Task: estimate the RPBE result for V_O near the interface of HfO$_2$/SiO$_2$ on Si$_{0.75}$Ge$_{0.25}$(001) pseudomorphically strained to Si (0.7 Å into the amorphous SiO2 from interface 1, the upper (001) face of Si0.75Ge0.25 against SiO2, total charge 0, reaction: Si-Si + H2 → Si-H + H-Si) (remark: one path at one site in one model; the reactants have a lower arrangement; not checked against measurements).
Answer: energy of the initial state with respect to the neutral site plus free H$_2$ 0.78 eV

Q: What does r²SCAN+rVV10 give for a regular Al-O bond near the interface of amorphous Al2O3 on β-Ga2O3(-201) (1.7 Å into the amorphous Al2O3 from interface 1, total charge 0, reaction: among the atoms of Al-O + H2, a step that breaks Al-O and forms Al-H) (remark: one path at one site in one model; an end point may not be fully relaxed; the path dips below its start; not checked against measurements)?
A: The energy of the initial state with respect to the neutral site plus free H$_2$ is 2.24 eV.

Task: estimate the DFT (r2SCAN) result for an O vacancy near the interface of amorphous SiO2 on amorphous InGaZnO4 (0.3 Å into the amorphous SiO2 from interface 1, total charge 0, reaction: the O vacancy + H2 → 2 H on its cations) (remark: one path at one site in one model; may include a change elsewhere in the stack; not checked against measurements).
Answer: energy of the initial state with respect to the neutral site plus free H$_2$ 0.38 eV, transition-state energy relative to the isolated neutral site and gas-phase H$_2$ 1.67 eV and final-state energy relative to the isolated neutral site and gas-phase H$_2$ -0.52 eV

Task: estimate the DFT (r2SCAN) result for an O vacancy near the interface of amorphous Al2O3 on amorphous SiO2 (0.9 Å into the amorphous SiO2 from interface 1, total charge 0, reaction: Si-Si + H2 → Si-H + H-Si) (remark: one path at one site in one model; not checked against measurements).
Answer: energy of the initial state with respect to the neutral site plus free H$_2$ -0.01 eV, transition-state energy relative to the isolated neutral site and gas-phase H$_2$ 2.64 eV and final-state energy relative to the isolated neutral site and gas-phase H$_2$ 0.86 eV